| formula | case | method | remark | ∫(ρ↑ − ρ↓) dV over the atom's Voronoi cell [electrons] |
|---|---|---|---|---|
| monoclinic hafnium oxide | Ta–N defect pair ($\mathrm{Ta_{Hf}}$–$\mathrm{N_{i}}$), charge +1, spin 1/2, about C1 symmetry, nucleus: O with 1 Ta at 2.00 Å and 2 Hf at 2.09 to 2.14 Å, 2.93 Å from the atom with the most spin | r2SCAN on HSE06 geometries | this charge is never the stable one | 0.017 |